Computed values

When monoclinic Pd2ZrCeSb2 in C2/m (uniaxial strain ∥ [11-20]: -1.5%) is calculated with PBEsol, the total magnetic moment per atom is 0.00 μB/atom.

We ran PBEsol+U on rhombohedral FeF3 (remark: not the ground state) and found that its total magnetic moment per atom is 1.25 μB/atom.

We ran LDA on cubic Ni7Co in Fm-3m and found that its total magnetic moment per atom is 0.70 μB/atom.

We ran LDA+U on rhombohedral ordered MgMnS1.5Se0.5 in R3m (remark: not the ground state) and found that its total magnetic moment per atom is 1.25 μB/atom.

We ran r2SCAN on MnCoGa in I4mm and found that its total magnetic moment per atom is 1.67 μB/atom.

We ran LDA on Heusler InCo2Fe in Fm-3m and found that its total magnetic moment per atom is 1.26 μB/atom.

We ran r²SCAN+rVV10 on tetragonal Fe2As in P4/nmm and found that its total magnetic moment per atom is 1.83 μB/atom.

When monoclinic NiCuO2 in C2/m ((001) plane strained biaxially by +1%) is calculated with N12, the total magnetic moment per atom is 0.25 μB/atom.

We ran TASK on monoclinic MnCaBr4Cl2 in C2 and found that its total magnetic moment per atom is 0.38 μB/atom.

We ran PBEsol on rhombohedral PtFeO3 in R-3 (remark: not the ground state) and found that its total magnetic moment per atom is 0.00 μB/atom.

When cubic Co2Ge in Fm-3m is calculated with LDA (remark: doubtful), the total magnetic moment per atom is 0.30 μB/atom.

When tetragonal Co4Mn3Ge in I4/mmm is calculated with r2SCAN, the total magnetic moment per atom is 1.63 μB/atom.